{"formula": "amorphous InGaZnO4 cooled from the melt at 3 K/ps", "case": "O atom (bonded to 2 Ga and 1 Zn at 1.81 to 1.93 Å), defect-free quenched configuration #3", "xc": "HSE06 on r²SCAN geometries", "remark": "such values missed their lab check; a learned potential made the glass", "¹⁷O QCC (C_Q) [MHz]": 5.46}